Simulation summary

Q: What does PBEsol give for N substituting for O in RbAgO2 in Cmcm (1 in 16)?
A: The total spin magnetic moment of the cell is 1 Bohr magnetons and the maximum local spin moment is 0.656 Bohr magnetons.

Q: What does vdW-DF2 give for the (110) facet of Sr2PtH6 in Cmce, #64 (slab thickness = 7.7 Å) (remark: doubtful: it includes the strain energy of another functional's geometry)?
A: The surface energy γ is 0.62 J/m².

Q: What does PBEsol give for a Cd-for-In substitution (Cd_In) (next to 2 Ga and 10 In) in In6Ga in C2/m, #12 (1/24 substitution)?
A: The electronic DOS in a window of about ±0.4 eV centered on the Fermi energy is 0.406 states/eV per atom.

Task: estimate the HSE06 result for the (010) facet of Mg2Au3Ag3 in Immm, #71 (slab thickness = 9.6 Å) (remark: doubtful).
Answer: electronic DOS in a window of about ±0.2 eV centered on the Fermi energy 0.263 states/eV per atom

Task: estimate the WC result for KAgRuF6 in P312, #149.
Answer: maximum local spin moment 1.429 Bohr magnetons

Q: What does r2SCAN+D3(BJ)-ATM give for V4Pd in Fmmm, #69?
A: The calculated VBM–CBM gap is 0.00 eV.

Q: What does r2SCAN+rVV10 give for a neutral Cl vacancy (V_Cl) in TlCdCrCl6 in P312, #149 (27-atom simulation cell)?
A: The calculated max. energy gap near EF is 0.789 eV and the calculated ε(lowest unoccupied) − ε(highest occupied) is 0.672 eV.

Q: What does PET-OMat-S (machine-learned potential) give for In6AlN7 in R3m?
A: The bulk modulus K is 126 GPa.

Q: What does r2SCAN+rVV10 give for a Cr-for-In substitution (Cr_In) in InGaZnO4 in R3m, #160 (1/4 substitution)?
A: The energy of substitution is -1.03 eV.

Task: estimate the HSE06 result for NaLiPb2S3 in Cm, #8.
Answer: calculated VBM–CBM gap 1.83 eV

Task: estimate the SevenNet-l3i5 (machine-learned potential) result for V2CS in R-3m, #166.
Answer: formation energy from the elements -0.69 eV/atom

Q: What does r2SCAN give for Ti3Ta2NbGe4 in Amm2, #38?
A: The Nb–neighbour distance averaged over the 4 closest atoms is 2.681 Å.